Computed values

Crystal; Symmetry; System; Functional; Theoretical minimum direct band gap [eV]
Bi2S2Te; No. 166; 2D form, 3-layer slab; HISS+SOC; 0.652